First-principles data

GGA-PBEsol predicts that monoclinic ordered Na1.5Li0.5SrO2 [Cm] has a static dielectric constant ε0 of 12.6.
GGA-PBEsol predicts that RbAlSe2 [R-3m] has a static dielectric constant ε0 of 12.2.
GGA-PBEsol gives monoclinic NaSr2LaSe4 [P2/m] (under biaxial strain of -0.5% in the (001) plane) a static dielectric constant ε0 of 13.8.
GGA-PBEsol predicts that rhombohedral Sr2AuO2I [R-3m] has a static dielectric constant ε0 of 8.8.
r²SCAN gives LiNbO3-type zinc metastannate (under biaxial strain of +2% in the (11-20) plane) a static dielectric constant ε0 of 17.2.
GGA-PBEsol gives Föppl-structure lithium peroxide (under biaxial strain of +2% in the (11-20) plane) a static dielectric constant ε0 of 10.4.
GGA-PBEsol gives monoclinic Mg2TaN3 [C2/m] a static dielectric constant ε0 of 53.6.
GGA-PBEsol predicts that monoclinic CuNbO3 [C2/m] ((100) in-plane biaxial strain of +3%, no out-of-plane cell relaxation) (remark: doubtful) has a static dielectric constant ε0 of 18.5.
GGA-PBEsol gives Sc5Al3N8 [R-3m] a static dielectric constant ε0 of 35.9.
r²SCAN predicts that monoclinic CsMgInBr2Cl4 [C2] has a static dielectric constant ε0 of 5.9.
r²SCAN predicts that monoclinic BeCd5S4Se2 [Cm] has a static dielectric constant ε0 of 10.9.
GGA-PBEsol predicts that orthorhombic ordered Sn0.25Ge0.25Si0.5O2 [Cmmm] has a static dielectric constant ε0 of 13.7.
GGA-PBEsol predicts that rhombohedral AlB4N5 [R3m] has a static dielectric constant ε0 of 8.3.
GGA-PBEsol predicts that tetragonal CsK4CuO2S [P4/mmm] (remark: doubtful) has a static dielectric constant ε0 of 10.2.
GGA-PBEsol predicts that orthorhombic Rb4I3BrF4 [Amm2] (under uniaxial strain of +1% in the [001] direction) has a static dielectric constant ε0 of 9.6.
r²SCAN gives zinc-blende beryllium selenide [F-43m] ((001) in-plane biaxial strain of +1%, no out-of-plane cell relaxation) a static dielectric constant ε0 of 7.6.
r²SCAN predicts that trigonal KNaAsH [P3m1] has a static dielectric constant ε0 of 11.5.
r²SCAN predicts that tetragonal LiAgGa2S4 [I-4] has a static dielectric constant ε0 of 8.1.
r²SCAN gives monoclinic Li2Mg2TlGaO6 [C2] ((001) in-plane biaxial strain of +1.5%, no out-of-plane cell relaxation) a static dielectric constant ε0 of 22.7.
r²SCAN+D3(BJ) gives rhombohedral LiYTeSe [R3m] a static dielectric constant ε0 of 18.0.
r²SCAN predicts that SrCaSF2 [P4/mmm] (2 + 2 superlattice) has a static dielectric constant ε0 of 18.6.
r²SCAN predicts that monoclinic KHClI [Pm] has a static dielectric constant ε0 of 4.8.
r²SCAN predicts that orthorhombic Sr2Ag2AsPO8 [Amm2] (uniaxial [010] strain of +2%, laterally clamped) has a static dielectric constant ε0 of 10.2.
GGA-PBEsol predicts that monoclinic KGaSe2 [C2/c] (under biaxial strain of +2.4% in the (001) plane) has a static dielectric constant ε0 of 9.0.